[r²SCAN] MnNF [Pmn21], P = 8 GPa: volume = 10 Å³/atom
[BEEF-vdW] Fe2CoPt8 [C2/m] (remark: doubtful: it includes the strain energy of another functional's geometry): energy of formation = -0.1 eV/atom
[rev-vdW-DF2] Ge3Te4 [R-3m]: volume = 28 Å³/atom
[PET-OMAD-S (machine-learned potential)] Pb6CdSnSe8 [P2/m]: energy of formation = -0.5 eV/atom
[HSE06] Ga5Bi2AsSb2 [I-4m2]: density of states within about 0.2 eV of the Fermi level = 0.011 states/eV per atom
[rVV10] C16H8S3 [P212121] (remark: doubtful: the cell isn't fully relaxed): hole mass (harmonic mean over directions) = 4.216 m_e
[PBEsol] La4Ge2SSe [Imma], ordering with Imma symmetry, 62% of pairs unlike: transverse speed of sound in a polycrystal = 2.386 km/s, elastic Debye temperature = 261.6 K
[GAM] CuAgC8N6 [Cm]: calculated smallest direct gap = 2.978 eV